Formula & Symmetry & Functional & CIELAB lightness L* & CIELAB a* & Color parameter b* & C*$_{ab}$ \\
\hline
BaAg$_{3}$Sn$_{2}$ & C2/m, No. 12 & r2SCAN & 75 & 1 & 1 & 1 \\